ordered Sn₀.₂₅Ge₀.₇₅I₂ (R3̄m) | rVV10 (remark: doubtful) | hole eff. mass (directional harmonic avg.) 1.170 mₑ
Lu₂ScTaO₇ (Ama2) | GGA-PBE | hole eff. mass (directional harmonic avg.) 1.713 mₑ
Y₄P₂Se₃ (P4̄3m) | GGA-PBE | hole eff. mass (directional harmonic avg.) 0.215 mₑ | VRH shear modulus G 6.56 GPa | Young's modulus E in the Hill approximation 18.70 GPa | c11 63.21 GPa | c12 30.09 GPa | c44 3.13 GPa
ScAl₄InN₆ (C2/m) | r²SCAN | hole eff. mass (directional harmonic avg.) 0.491 mₑ
Ga₂Al₂Sb₃As (Cm) | GGA-PBE (remark: doubtful: the gap is so narrow that the bands may be inverted) | hole eff. mass (directional harmonic avg.) 0.077 mₑ
2H-WTe2 (P63/mmc), sheet, 4 layers | rVV10 (remark: doubtful) | hole eff. mass (directional harmonic avg.) 0.413 mₑ
Cs₃RbBa₄I₁₂ (Pm) | GGA-PBEsol | hole eff. mass (directional harmonic avg.) 1.024 mₑ | ΔE_mix vs. Pnma CsBaI₃ and Pnma RbBaI₃ 0.283 meV/atom
Li₂Pd₄BiAsO₈ (P4mm) | GGA-PBE | hole eff. mass (directional harmonic avg.) 0.986 mₑ | ΔE_mix vs. P4/nmm LiPd₂BiO₄ and P4/nmm LiPd₂AsO₄ -1.392 meV/atom
Ga₂Al₃P₂As₃ (Imm2) | PBE+D3 | hole eff. mass (directional harmonic avg.) 0.233 mₑ
beta-ZrNCl, nanosheet, 3 layers | r²SCAN | hole eff. mass (directional harmonic avg.) 1.195 mₑ
ScIn2GaAl2N6 (Cm) | r²SCAN | hole eff. mass (directional harmonic avg.) 2.041 mₑ | ΔE_mix vs. Cm ScGa₃Al₂N₆ and Cm ScIn₃Al₂N₆ 1.483 meV/atom
AlIn2Ga3P6 (Cm) | GGA-PBE | hole eff. mass (directional harmonic avg.) 0.219 mₑ
InTe (R3m), nanosheet, 3 layers | PBE+D3(BJ) | hole eff. mass (directional harmonic avg.) 0.883 mₑ
ordered Sb₂Se₂.₅S₀.₅ (Pmn2₁) | DFT-LDA | hole eff. mass (directional harmonic avg.) 0.867 mₑ
LuOBiS2 (P4/nmm), sheet, 2 layers | r2SCAN+D3(BJ) | hole eff. mass (directional harmonic avg.) 0.087 mₑ
Pb5Se4Te (R-3m) | r²SCAN (remark: doubtful) | hole eff. mass (directional harmonic avg.) 0.121 mₑ